First-principles data

monoclinic Ni2PtRuGe4 (Pm) by GGA-PBEsol → volume 14.5 Å³/atom
trigonal AlBNP (P3m1) by GGA-PBE → volume 11.6 Å³/atom
orthorhombic FeNdP3 (Pbcm) by GGA-PBE → volume 16.6 Å³/atom
In6AlAs5Sb2 (Cm), -1% uniaxial strain along [010] by PET-OMat-S (machine-learned potential) → volume 30.4 Å³/atom